{"formula": "hexagonal TiCoGe", "sg": "P-62m", "case": "10 GPa", "xc": "r2SCAN meta-GGA", "net magnetization [Bohr magnetons per atom]": 0.16}
{"formula": "orthorhombic ordered Sn₃Te₀.₅Se₀.₅", "sg": "Pmm2", "case": "under biaxial strain of +1.6% in the (010) plane", "xc": "DFT-LDA", "direction-averaged in-plane stress σip (positive for tension) [GPa]": 2.134}
{"formula": "tetragonal CaCrNiAs₂", "sg": "I-4m2", "case": "120° spin-spiral state", "xc": "DFT-LDA", "remark": "doubtful", "cell volume per atom [Å³ per atom]": 16.3}
{"formula": "tetragonal CrPd", "sg": "P4/mmm", "xc": "DFT-LDA", "net magnetization [Bohr magnetons per atom]": 0.00}
{"formula": "hexagonal LaCo₂Ga", "sg": "P6₃/mmc", "case": "cell parameters taken from LaPd₂Ga", "xc": "BEEF-vdW", "remark": "doubtful", "N(E) within ~0.2 eV of EF [states/eV per atom]": 1.239}
{"formula": "Cs2CuAuI6", "sg": "I4/mmm", "xc": "GGA-PBEsol", "C13 [GPa]": 4.66, "C33 [GPa]": 27.01, "C44 [GPa]": 3.47, "VRH Poisson's ratio": 0.301, "longitudinal acoustic velocity (polycrystalline average) [km/s]": 2.007, "transverse acoustic velocity vT in polycrystalline form [km/s]": 1.071}
{"formula": "SrMgSi", "sg": "Pnma", "case": "-1% uniaxial strain along [100]", "xc": "r2SCAN meta-GGA", "calculated minimum direct band gap [eV]": 0.259}
{"formula": "monoclinic C₆H₂₁GaN₃P", "sg": "Cc", "xc": "rVV10", "remark": "doubtful", "directionally averaged hole effective mass (harmonic mean) [m0]": 5.276}